| crystal | space group | system | functional | remark | result |
|---|---|---|---|---|---|
| BeZn2STe2 | P63mc | (10-10)-oriented surface, slab thickness = 10.4 Å | DFT (PBEsol) | - | E_vac − E_VBM 5.0 eV |
| CaLa2RhS5O | P1 | - | r2SCAN meta-GGA | - | D(E) averaged from about 0.4 eV below to about 0.4 eV above E_F 0.211 states/eV per atom |
| Y2Ga2S | C2/m | - | DFT (PBEsol) | - | volume 20 Å3/atom |
| MnBeTe2 | Cm | - | HSE06 hybrid DFT | not the ground state | theoretical density 4.885 g/cc; mean distance to the closest neighbouring atom 2.526 angstrom; a 7.318 angstrom; unit-cell parameter b 12.86 angstrom; c 7.253 angstrom; conventional-cell β 107.5 ° |
| IrNi3B2 | C2/m | (110)-oriented surface, slab thickness = 10.1 Å | HLE17 | - | D(E) averaged from about 0.2 eV below to about 0.2 eV above E_F 0.527 states/eV per atom |
| ZrTa2Si2 | P4/mbm | Ti substituting for Zr, 1 in 6 | r²SCAN+SOC | - | energy of substitution -0.1 eV |
| Ag2MnCr2S6 | C2/m | - | HLE16 | - | net spin moment 0.8 μ_B/atom |
| Ca2W2N5 | C2/m | (001)-oriented surface, slab thickness = 17.1 Å | PET-MAD-S 1.6 (machine-learned potential) | - | specific surface energy 0.6 J m-2 |
| Pt5Cu | C2/m | (100)-oriented surface, slab thickness = 11.6 Å | r2SCAN meta-GGA | - | specific surface energy 1.9 J m-2 |
| Mg3Ag12Al | P4/mmm | - | DFT (PBEsol) | - | D(E) averaged from about 0.4 eV below to about 0.4 eV above E_F 0.297 states/eV per atom |
| InGa2Al5As8 | Cm | Tl substituting for Al (site 1 of 5), 1 in 10 | DFT-LDA | doubtful: it includes the strain energy of another functional's geometry | energy of substitution 1.4 eV |
| HfZrNb2N4 | P-6m2 | neutral N vacancy (next to 3 Nb and 3 Zr), 32-atom cell, from the pure elements | SevenNet-0 (machine-learned potential) | - | formation energy E_f 2.6 eV |
| Li2CN2 (lithium cyanamide) | I4/mmm | (100)-oriented surface, slab thickness = 5.5 Å | PET-OMAD-S (machine-learned potential) | - | specific surface energy 0.4 J m-2 |
| antiperovskite Ba3SnO | Pm-3m | - | AM05 | - | ΔE_f -1.5 eV/atom |
| Mn4Ni5PdCu2 | I4mm | - | DFT (PBEsol) | - | ΔE_f 0.0 eV/atom |
| PbBi2Po4 | R-3m | ultrathin sheet, 1-layer | r²SCAN+rVV10 | - | cleaving energy 0.4 J m-2 |
| Nb2PtGa3 | P63/mmc | neutral V_Pt center, 36 atoms per supercell | MS0 | - | D(E) averaged from about 0.4 eV below to about 0.4 eV above E_F 0.391 states/eV per atom |
| Nb4Co3Ni3Al2 | Pm | - | optB88-vdW | - | D(E) averaged from about 0.4 eV below to about 0.4 eV above E_F 1.208 states/eV per atom |
| Pt2GeSi | Pmma | - | DFT-LDA | - | D(E) averaged from about 0.4 eV below to about 0.4 eV above E_F 0.188 states/eV per atom |
| PdCu8 | I4/mmm | - | MACE-MPA-0 (machine-learned potential) | - | ΔE_f 0.0 eV/atom |
| MoRu3Al2 | Cmmm | - | DFT (PBEsol) | - | volume 14 Å3/atom |
| ZrWN | P4/nmm | F_N center, 1/8 substitution | r2SCAN meta-GGA | - | D(E) averaged from about 0.4 eV below to about 0.4 eV above E_F 0.824 states/eV per atom |
| Pb2SSe | I41/amd | (110)-oriented surface, slab thickness = 10.6 Å | DFT (PBEsol) | - | specific surface energy 0.5 J m-2 |
| HfZrVSe6 | R3 | - | HSE12s | - | largest atomic spin magnetic moment 1.867 μ_B |
| D03 V3Al | - | neutral Vac_V center (next to 8 V), 32-atom simulation cell, V-rich chemical potentials | DFT (PBEsol) | - | formation energy E_f 1.7 eV |
| scheelite hafnium germanate | - | (101)-oriented surface, slab thickness = 4.4 Å | r²SCAN+rVV10 | - | E_vac − E_CBM 3.2 eV |
| Zr5Ga3 | P63/mcm | Ti substituting for Zr (8-fold site), 1 in 20 | HSE06 hybrid DFT | - | D(E) averaged from about 0.4 eV below to about 0.4 eV above E_F 0.646 states/eV per atom |
| Ni2Sn3 | P63/mmc | - | r2SCAN meta-GGA | - | volume 19 Å3/atom |
| MgMn2Cl6 | C2/m | neutral V_Mg center, 36-site supercell, all Δμ = 0 relative to the elemental phases | SevenNet-l3i5 (machine-learned potential) | not the ground state; doubtful: it includes the strain energy of another functional's geometry | formation energy E_f 4.4 eV |
| LaPt2Zn2 | I4/mmm | (100)-oriented surface, slab thickness = 4.0 Å | r²SCAN+SOC | doubtful: it includes the strain energy of another functional's geometry | specific surface energy 1.2 J m-2 |
| NaTaOCl4 | C2/m | ultrathin sheet, 1-layer | r²SCAN+rVV10 | - | m_e* 1.19 m0 |
| Pt5Sn | C2/m | (100)-oriented surface, slab thickness = 8.3 Å | HSE06 hybrid DFT | - | computed band-gap energy 0.0 eV |